Simulation summary

Al2NP (R3m, #160), -1.5% uniaxial deformation along [0001] / PBE / mean strain normal to the load axis 0.344 %
Mg3Cu5S7Se (P3m1, #156) / MACE-MPA-0 (machine-learned potential) / lowest zone-center optical phonon frequency (negative if imaginary) 20.47 cm-1
HfPtS2Se2 (Pm) / r2SCAN+rVV10 (remark: without LO-TO splitting) / highest-frequency Γ mode without LO–TO splitting 332 cm-1
LaScB4C4 (P4/m, #83), keeping the LaYB4C4 lattice / PBEsol / density of states within about 0.2 eV of the Fermi energy 0.208 states/eV per atom
ordered Cs0.5Rb0.5MgF3 (P-6m2, #187) / PBE / volume 18.0 Å3/atom
Nb2W (Fmmm, #69) / PBEsol / density of states within about 0.2 eV of the Fermi energy 0.897 states/eV per atom / mean Fermi velocity ⟨vF⟩ 5.730 10⁵ m/s
Sc6SSe4Te4, sheet / LAK / calculated band gap 0.94 eV
B2 AuMg, +3.6% uniaxial deformation along [001] / PBE (remark: without LO-TO splitting) / highest-frequency Γ mode without LO–TO splitting 190 cm-1
KCu3O2 (R-3m) / MACE-MPA-0 (machine-learned potential) (remark: without LO-TO splitting) / highest-frequency Γ mode without LO–TO splitting 614 cm-1
HfRuCoNi (F-43m, #216), keeping the TiRuCoNi lattice / LDA (VWN) / calculated band gap 0.00 eV
Cd4S3Se (Pm) / PBE / formation energy -0.70 eV per atom
MgCo7O8 (P3m1, #156), +1.5% uniaxial deformation along [0001] / PBE (remark: not the ground state) / cell parameter a 3.222 Å / unit cell dimension c 21.17 Å / density 4.929 g/cm³ / mean nearest-neighbour distance 1.972 Å / shortest bond length from Co to its first coordination sphere 1.966 Å / maximum distance from Co to its first-shell neighbors 2.009 Å
SrCd2Ge2 (I4/mmm) / PBEsol / formation energy -0.34 eV per atom
cubic ZrO2 (Fm-3m), at 12 GPa / r2SCAN / lowest zone-center optical phonon frequency (negative if imaginary) 289.6 cm-1
ordered Ta0.5Nb0.5As0.25P0.75 (C2, #5), uniaxial strain ∥ [100]: +2%, transverse dimensions constant / r2SCAN / strain-induced change in total energy 8.239 meV/atom / longitudinal stress in uniaxial tension (+) or compression (−) 8.093 GPa
ZnSnO2 (Imma, #74) / r2SCAN+rVV10 / calculated smallest direct gap 2.112 eV
Al7PAs5Sb (R3m, #160) / HSE03 / calculated smallest direct gap 1.310 eV
PbSnSe2 (R-3m, #166), +1.2% uniaxial deformation along [11-20] / HSE03+SOC (remark: doubtful: so small a gap may close between the k-points) / calculated band gap 0.06 eV
Fe3MnPt3Ni (P2/m, #10) / PBEsol / calculated band gap 0.00 eV
ordered W0.25Mo0.75S2 (P-6m2, #187), -1.5% uniaxial deformation along [11-20] / PBE+D3(BJ) / cell parameter a 3.146 Å / unit cell dimension c 24.21 Å / density 5.881 g/cm³ / mean nearest-neighbour distance 2.393 Å / shortest bond length from W to its first coordination sphere 2.399 Å / maximum distance from W to its first-shell neighbors 2.411 Å
Ni2InSb (Pmn21, #31), -3% uniaxial deformation along [001] / PBEsol / cell parameter a 3.894 Å / cell parameter along the b axis 6.152 Å / unit cell dimension c 5.314 Å / density 9.236 g/cm³ / mean nearest-neighbour distance 2.568 Å / shortest bond length from Sb to its first coordination sphere 2.530 Å
ordered Mg0.25Zn0.75O (Pmm2, #25) / PBE (remark: doubtful) / harmonic mean of the directional hole effective masses 0.625 m0
ordered MgGa0.5In1.5O4 (R-3m, #166) / MACE-MPA-0 (machine-learned potential) (remark: without LO-TO splitting) / highest-frequency Γ mode without LO–TO splitting 594 cm-1
GeBiInTe4, sheet / PBEsol (remark: doubtful) / ionisation energy 4.37 eV
high-temperature hexagonal cesium copper trichloride (P63/mmc, #194) / HSE03 / magnetic moment per atom 0.20 μ_B/atom
LaBiFe2O6 (R32, #155), under 7.5 GPa / RPBE / magnetic moment per atom 0.61 μ_B/atom
α-beryllium chloride (Ibam, #72) / r2SCAN+D3(BJ) / bulk modulus B0 14 GPa
MgFeO2 (P4/mmm, #123) / LDA / magnetic moment per atom 0.64 μ_B/atom
silica (C2, #5), uniaxial strain ∥ [010]: -3%, transverse dimensions constant / PBEsol (remark: doubtful) / harmonic mean of the directional hole effective masses 4.621 m0
Bi2Se2Te, two-dimensional structure, +1% in-plane biaxial strain / PBE / lowest zone-center optical phonon frequency (negative if imaginary) 38.17 cm-1
3R-TaS2 (R3m), at 1 GPa / r2SCAN+rVV10 / density of states within about 0.2 eV of the Fermi energy 0.738 states/eV per atom / mean Fermi velocity ⟨vF⟩ 2.735 10⁵ m/s
ordered Hf0.5Zr0.5SiO4 (Amm2, #38) / PBEsol / harmonic mean of the directional hole effective masses 1.465 m0